Zr3Ta3Al2C4 (space group P3m1), neutral Zr vacancy (site 3 of 3), 36-atom cell by HSE06 => mean density of states in a window of roughly ±0.4 eV centred on E_F 0.263 states/eV per atom
Ba2CaPt7Al2 (space group R-3m) by r2SCAN => mean density of states in a window of roughly ±0.4 eV centred on E_F 0.361 states/eV per atom